Compound, Symmetry, System, Functional, Remark, Result
In4AlN5, Cm, -1.5% biaxial strain in the (001) plane, r2SCAN, -, first-shell In bond distance (max.) 2.187 angstrom; strain component in the direction normal to (001) 1.570 %
monoclinic InSb3S2Te4, "Pm, No. 6", (001) plane strained biaxially by -1%, HSE06+D3, -, first-shell In bond distance (max.) 3.491 angstrom; strain component in the direction normal to (001) 1.323 %
orthorhombic InSb, "Cmcm, No. 63", (100) plane strained biaxially by +1%, r2SCAN, -, first-shell In bond distance (max.) 4.004 angstrom; strain component in the direction normal to (100) -0.475 %
orthorhombic Ni2CuIn5, "Imm2, No. 44", -, r2SCAN, -, first-shell In bond distance (max.) 3.312 angstrom
orthorhombic YSc3In2N6, "Amm2, No. 38", -, r2SCAN, -, first-shell In bond distance (max.) 2.406 angstrom
monoclinic ordered In0.5Al1.5NAs, "Cm, No. 8", at 6 gigapascals, r2SCAN, -, first-shell In bond distance (max.) 2.174 angstrom; change in cell volume -5.091 %
monoclinic V2InO6, "C2/m, No. 12", (001) plane strained biaxially by +2.25%, r2SCAN, -, first-shell In bond distance (max.) 2.245 angstrom; strain component in the direction normal to (001) -2.054 %
In3GaAs2Sb2, Amm2, +1% biaxial strain in the (010) plane, r2SCAN, -, first-shell In bond distance (max.) 2.816 angstrom; strain component in the direction normal to (010) -0.627 %
orthorhombic In2ZnN, "Cmcm, No. 63", "ε_[100] = +3%, uniaxial", r2SCAN, -, first-shell In bond distance (max.) 2.715 angstrom; avg. transverse strain εT -0.612 %
triclinic AgAu5In4Sb4, "P-1, No. 2", (100) plane strained biaxially by +0.5%, r2SCAN, -, first-shell In bond distance (max.) 2.913 angstrom; strain component in the direction normal to (100) -0.494 %
Ag3Au3In2, C2, +1% biaxial strain in the (001) plane, r2SCAN, -, first-shell In bond distance (max.) 3.028 angstrom; strain component in the direction normal to (001) -1.431 %
triclinic In7N3Sb2As2, "P1, No. 1", at 0.5 gigapascals, r2SCAN, doubtful: a label or description may not fit the structure that was computed, first-shell In bond distance (max.) 2.765 angstrom
Sr2LuInTe4, P2/m, at 3 GPa, r2SCAN, -, first-shell In bond distance (max.) 3.206 angstrom; change in cell volume -6.916 %
InBi, P-6m2, +2% uniaxial strain along [0001], r2SCAN, doubtful, first-shell In bond distance (max.) 3.607 angstrom
monoclinic PdCoNiAuIn6, "Pm, No. 6", (001) plane strained biaxially by -3%, r2SCAN, -, first-shell In bond distance (max.) 3.567 angstrom; strain component in the direction normal to (001) 3.511 %
Ni4CuAgIn6, P2/m, +1.6% uniaxial strain along [100], r2SCAN, -, first-shell In bond distance (max.) 3.225 angstrom; avg. transverse strain εT -0.464 %
orthorhombic Pd2Pt6In, "Imm2, No. 44", (100) plane strained biaxially by +2.25%, r2SCAN, -, first-shell In bond distance (max.) 2.907 angstrom; strain component in the direction normal to (100) -3.288 %
orthorhombic In6PAs5, "C222, No. 21", (100) plane strained biaxially by +1%, r2SCAN, -, first-shell In bond distance (max.) 2.653 angstrom; strain component in the direction normal to (100) -1.087 %
InGaPAs, Cm, +2% uniaxial strain along [001], r2SCAN, -, first-shell In bond distance (max.) 2.635 angstrom; avg. transverse strain εT -0.479 %
In5GaAl2N2P6, Cm, +1% uniaxial strain along [001], r2SCAN, -, first-shell In bond distance (max.) 2.568 angstrom; avg. transverse strain εT -0.262 %
orthorhombic Cd3In2Al, "Cmmm, No. 65", -, r2SCAN, -, first-shell In bond distance (max.) 3.710 angstrom
AgSn2InTe4, P2/m, +1.5% biaxial strain in the (100) plane, r2SCAN, -, first-shell In bond distance (max.) 3.091 angstrom; strain component in the direction normal to (100) -1.720 %
orthorhombic Zn4InPbSi2As8, "Amm2, No. 38", -, r2SCAN, -, first-shell In bond distance (max.) 2.638 angstrom
triclinic In2GaBNP3, "P1, No. 1", (010) plane strained biaxially by +1%, HSE06, -, first-shell In bond distance (max.) 2.672 angstrom; strain component in the direction normal to (010) -0.687 %
InVO4-V, -, (100) plane strained biaxially by -1%, r2SCAN, -, first-shell In bond distance (max.) 2.291 angstrom; strain component in the direction normal to (100) 0.951 %
monoclinic In4GaAlAs6, "Cm, No. 8", (001) plane strained biaxially by +0.8%, r2SCAN, -, first-shell In bond distance (max.) 2.645 angstrom; strain component in the direction normal to (001) -0.484 %
monoclinic InCrO2, "C2/m, No. 12", (010) plane strained biaxially by +0.75%, r2SCAN, -, first-shell In bond distance (max.) 2.273 angstrom; strain component in the direction normal to (010) -0.408 %
orthorhombic CaAuIn, "Pnma, No. 62", at 1 gigapascals, r2SCAN, -, first-shell In bond distance (max.) 2.879 angstrom; change in cell volume -1.498 %
orthorhombic Hf3InO, "Cmcm, No. 63", -, r2SCAN, -, first-shell In bond distance (max.) 3.264 angstrom
monoclinic Ba2SrIn2As4, "C2/m, No. 12", (001) plane strained biaxially by +0.8%, HSE06, -, first-shell In bond distance (max.) 2.849 angstrom; strain component in the direction normal to (001) -0.472 %
orthorhombic ordered InGaSn0.5Ge0.5Se3, "Amm2, No. 38", (001) plane strained biaxially by +2.25%, r2SCAN, -, first-shell In bond distance (max.) 2.968 angstrom; strain component in the direction normal to (001) -2.984 %
EuZnIn, Imm2, -0.8% biaxial strain in the (001) plane, PBEsol, -, first-shell In bond distance (max.) 3.372 angstrom; strain component in the direction normal to (001) 0.673 %